Co3Ni4ZnGa4 (space group Pmma)
functional: r2SCAN
remark: the magnetic order is undecided
magnetization M: 0.4 μB/atom